Within r2SCAN meta-GGA, ordered Hf<sub>0.25</sub>Zr<sub>0.75</sub>C [Pm-3m, cubic] is found to have a pressure derivative of the highest mode frequency of 2.9 cm-1/GPa, a −∂ln ν/∂ln V for the topmost phonon mode of 1.21, a lowest mode Grüneisen constant from 50 cm-1 upwards of 1.21 and a K<sub>0</sub> of 234 GPa.

La<sub>2</sub>Ag<sub>2</sub>O<sub>2</sub>SeS [P4mm, tetragonal] was studied in r2SCAN meta-GGA, where its dominant Raman mode frequency equals 88 cm⁻¹, its area fraction of the most intense Raman line in per cent equals 21, its absolute Raman efficiency of the dominant peak equals 430 ×10⁻⁹ per cm per sr, its sum of the scattering efficiencies of all Raman lines equals 2100 ×10⁻⁹ per cm per sr and its average high-frequency dielectric constant ε<sub>∞</sub> equals 6.48.

Within r²SCAN+rVV10, CaGaAlSe<sub>4</sub> [P4/nbm, tetragonal] (at 300 K) is found to have a cubic-to-harmonic force ratio in percent at classical thermal displacements of 17, a 4ph percentage of the scattering rate of heat-carrying modes of 10 and a wave-like tunneling share of κ<sub>L</sub> in percent of 5.

LuCuS<sub>2</sub> [P3m1, trigonal] was studied in HSE06 hybrid DFT, where its high-frequency relative permittivity equals 6.70, its refractive index equals 2.59, its optical birefringence equals 0.052, its electronic zero-frequency reflectivity R(0) equals 0.196 and its electronic polarizability volume equals 12.1 Å³ per formula unit.

Within r2SCAN meta-GGA, half-Heusler TaRhSn is found to have a C<sub>11</sub> of 273 GPa, a C<sub>12</sub> of 135 GPa and a C<sub>44</sub> of 81.8 GPa.

Free carriers (electrons) in BaSrAuN [Cmcm, orthorhombic] was studied in r²SCAN+SOC (remark: The undoped crystal's own electrons and holes change the coefficient by 10 μV/K or more up to 10¹⁸ per cm³ at 300 K, up to 10²⁰ at 600 K and up to 10²⁰ at 900 K, and the second set's often at heavier doping and lower temperature too. Those values hang on the gap, and on giving electrons and holes the same relaxation time. r2SCAN usually makes a gap too narrow. HSE06 gives these bands a gap of 0.13 eV), where its Seebeck coefficient (1e+18 cm⁻³ doping, 900 K) equals -94 μV/K, its Seebeck coefficient (1e+19 cm⁻³ doping, 900 K) equals -102 μV/K, its Seebeck coefficient (1e+20 cm⁻³ doping, 900 K) equals -150 μV/K and its Seebeck coefficient (1e+21 cm⁻³ doping, 900 K) equals -72 μV/K.

CaYCuTe<sub>3</sub> [P2<sub>1</sub>/m, monoclinic] was studied in r²SCAN+SOC (remark: The undoped crystal's own electrons and holes change the coefficient by 10 μV/K or more up to 10¹⁸ per cm³ at 600 K and up to 10¹⁹ at 900 K, and the second set's often at heavier doping and lower temperature too. Those values, of which some even have their sign reversed, hang on the gap, and on giving electrons and holes the same relaxation time. r2SCAN usually makes a gap too narrow. HSE06 gives these bands a gap of 0.91 eV), where its intrinsic σ/τ along the most conductive axis at 300 K equals 0.00021 ×10¹⁸ per Ω m s, its intrinsic σ/τ along the most conductive axis at 600 K equals 0.081 ×10¹⁸ per Ω m s, its intrinsic σ/τ along the most conductive axis at 900 K equals 0.71 ×10¹⁸ per Ω m s, its σ<sub>2</sub>/τ (undoped, 300 K) equals 0.00011 ×10¹⁸ per Ω m s, its σ<sub>2</sub>/τ (undoped, 600 K) equals 0.042 ×10¹⁸ per Ω m s and its σ<sub>2</sub>/τ (undoped, 900 K) equals 0.38 ×10¹⁸ per Ω m s.

α-cristobalite GeO<sub>2</sub> was studied in r2SCAN meta-GGA, where its percentage change in lattice constant a for a volume change of 1% equals 0.34 and its percent expansion of the c axis for 1% volume expansion equals 0.32.

orthorhombic Ta<sub>3</sub>N<sub>5</sub> was studied in r2SCAN meta-GGA, where its average linear coefficient of thermal expansion (CTE) at 100 K equals 1.9 ×10⁻⁶ K⁻¹, its average linear coefficient of thermal expansion (CTE) at 200 K equals 3.2 ×10⁻⁶ K⁻¹, its average linear coefficient of thermal expansion (CTE) at 300 K equals 4.1 ×10⁻⁶ K⁻¹, its average linear coefficient of thermal expansion (CTE) at 400 K equals 4.6 ×10⁻⁶ K⁻¹, its average linear coefficient of thermal expansion (CTE) at 500 K equals 4.9 ×10⁻⁶ K⁻¹ and its average linear coefficient of thermal expansion (CTE) at 700 K equals 5.3 ×10⁻⁶ K⁻¹.

Within r²SCAN+U, CoSc2IrO8 [Cmmm] (at 300 K) is found to have a frequency ω at which the normalized cumulative κ<sub>L</sub> of 100 nm grains reaches 50% of 97 cm⁻¹ and a frequency ω at which the normalized cumulative κ<sub>L</sub> of 100 nm grains reaches 90% of 284 cm⁻¹.

Ba<sub>2</sub>SrBi<sub>2</sub> [Cmc2<sub>1</sub>, orthorhombic] was studied in HSE06 hybrid DFT, where its high-frequency relative permittivity equals 8.42, its refractive index equals 2.90, its optical birefringence equals 0.026, its electronic zero-frequency reflectivity R(0) equals 0.238 and its electronic polarizability volume equals 38.4 Å³ per formula unit.

Within r2SCAN meta-GGA, Zn<sub>3</sub>Ta<sub>2</sub>O<sub>8</sub> [C2/c, monoclinic] is found to have a √⟨u²⟩ per Cartesian component for Zn at 0 K of 0.043 Å, a √⟨u²⟩ per Cartesian component for Ta at 0 K of 0.029 Å and a √⟨u²⟩ per Cartesian component for O at 0 K of 0.055 Å.